Simulation summary

amorphous InGaZnO4, O atom (bonded to 1 In, 2 Ga and 1 Zn; 3.94 Å from the defect) at interstitial H (charge -1; as H on metal; nearest metals Ga at 1.9 Å, In at 1.9 Å, Ga at 3.2 Å, Ga at 3.2 Å and Ga at 3.4 Å)
functional: HSE06 on r2SCAN geometries
remark: such values missed their lab check; a learned potential made the glass; usually not the lowest form at this charge; includes a lasting rearrangement of the glass
quadrupole coupling C_Q of ¹⁷O: 3.11 MHz

transition state for the gas-phase protolysis reaction MoF6 + HI → MoF5I + HF, singlet path
functional: ωB97X-D3(BJ)
Mo-F distance (breaking bond): 2.03 Å
Mo-F Mayer bond order (breaking bond): 0.59
H-I distance (breaking bond): 1.75 Å
H-I Mayer bond order (breaking bond): 0.67
Mo-I distance (forming bond): 3.01 Å
Mo-I Mayer bond order (forming bond): 0.76

amorphous HfO2 with 6.7 F per nm², ligand transfer F* + NbCl5 → Cl* + NbFCl4, which hands Cl to a top Hf atom (originally bonded to 5 F and 1 O), 1.19 nm² cell
functional: r2SCAN+rVV10
remark: this method missed its lab check on barriers; a higher saddle may lie on the way; a lower path may exist; one patch of a glass that a learned potential made; the barrier may be largely the molecule's release from another site; the ligand ends on another atom; the surface is metastable, as it has a lower form
overall barrier (largest rise from any state to a later one, desorption included): 1.48 eV

amorphous Si2N2O, reaction Si-O + HBr → Si-Br + H-O of one molecule with one Si-O bond, at one 1.64 Å bond picked as typical, with the attacked Si bonded to 1 O and 3 N, and the leaving O to 2 Si at an angle of 126° to the bond
functional: r2SCAN+rVV10
remark: a learned potential made the glass; other bonds change too
zero-point correction to the reaction energy (from the free gas and the empty glass): 0.16 eV

gaseous Si(iPr)Cl2, name: dichloro(isopropyl)silicon
functional: ωB97X-D3(BJ)
zero-point energy: 2.671 eV

rutile tin dioxide (P4_2/mnm), Al on the Sn site, charge 0, spin 1/2, about C2v symmetry, nucleus: O with 1 Al at 1.95 Å and 2 Sn at 2.06 to 2.07 Å, 2.74 Å from the atom with the most spin, mean of 4 alike
functional: HSE06
net p spin on the atom (in its PAW sphere): 0.024 electrons

3C-SiC crystal (F-43m) with 1.5×10²¹ indium atoms per cubic centimeter incorporated on 3.12% of its carbon sites, periodic array of neutral dopants, at the undoped r2SCAN lattice, no spin-orbit coupling
functional: LAK on r2SCAN geometries
remark: not checked against measurements; one dopant per cell can't show mixed charge states
number of free carriers per dopant in the host's bands: 0.00

an isolated pair of neutral P and K atoms, lowest electronic state found, relative to the separate atoms
functional: scalar-relativistic CCSD(T)
remark: not checked against measurements; less sure, as one determinant describes the pair poorly
interaction energy (0.15 Å apart): 10125.4 eV
interaction energy (0.2 Å apart): 5813.5 eV

isolated neutral V–Os atom pair, lowest electronic state found, spin-unrestricted
functional: scalar-relativistic r2SCAN
net number of unpaired spins (0.7 Å apart): 1
net number of unpaired spins (0.8 Å apart): 1
net number of unpaired spins (0.9 Å apart): 1
net number of unpaired spins (1 Å apart): 1
net number of unpaired spins (1.1 Å apart): 1
net number of unpaired spins (1.2 Å apart): 1

isolated neutral F–Cs atom pair, lowest electronic state found, head-on collision, by centre-of-mass energy
functional: scalar-relativistic PBE0
remark: not checked against measurements
distance of closest approach (at 1 eV): 1.588 Å
distance of closest approach (at 3 eV): 1.522 Å
distance of closest approach (at 10 eV): 1.373 Å
distance of closest approach (at 30 eV): 1.180 Å
distance of closest approach (at 100 eV): 0.949 Å
distance of closest approach (at 300 eV): 0.727 Å

hydrogenated amorphous silicon carbonitride (SiCN:H) with 21% H (modelled as Si46N32C26H28), one NH3 molecule, at one cell's bottleneck, in a ring of 11 Si, 5 C and 6 N atoms, centred 1.79 Å from the nearest atom of the undisturbed glass, closest contact H to N 1.85 Å
functional: transition-state theory on r2SCAN+rVV10
remark: not checked against measurements; the glass is a bond-switching model; may hold only below about 10^0 Pa; for the intact gas, which may also react with the glass; uncertain by an order of magnitude or more; a real film may be far more permeable
log10 of the permeability in mol/(m s Pa) (that cell's, dilute gas, 25 °C): -23.4

amorphous indium gallium zinc oxide with an atomic ratio of In:Ga:Zn = 3:1:2, O atom (bonded to 3 In and 2 Zn at 2.01 to 2.53 Å), defect-free, quenched sample 6
functional: r2SCAN with semicore states
remark: such values missed their lab check; a learned potential made the glass; the sign means little, as η is near 1
quadrupole coupling C_Q of ¹⁷O: -2.37 MHz